First-principles data

CNTi2 (I41/amd), single additional Ga atom, an ordered alloy, having taken the site of one N, which it pushed off by r²SCAN -> Bader charge of Ga -0.41 e, magnetic moment of Ga 0 μB, relaxation volume 21.0 Å³, shortest Ga-C distance 1.87 Å, shortest Ga-Ti distance 2.33 Å
beta-gallium(III) oxide, C–Li complex (C_O–Li_i), charge +1, on the O site with 3 Ga at 1.84 to 1.94 Å by r²SCAN -> Bader charge of Ga (mean over 2 atoms 1.6 Å from the defect's centre) 1.66 e, Bader charge of O (mean over 2 atoms 2.2 Å from the defect's centre) -1.34 e, Bader charge of O (mean over 2 atoms 2.4 Å from the defect's centre) -1.32 e, Bader charge of O (one atom 2.6 Å from the defect's centre) -1.15 e, Bader charge of O (one atom 2.9 Å from the defect's centre) -1.35 e, Bader charge of Ga (mean over 2 atoms 3.0 Å from the defect's centre) 1.97 e
bare AlN(10-10), Ga atom (bonded to 3 C, and to N of the surface) of intact adsorbed GaEt3, coverage 1.08 per nm² by r2SCAN on r2SCAN+rVV10 geometries (remark: at best metastable, as a reacted form is lower) -> Bader charge of Ga (ground state) 1.32 e, Bader charge of Ga (with the core hole, counting its charge) 1.56 e, adsorbate's gain of Bader electrons with the core hole (which overstates the charge transfer) 0.25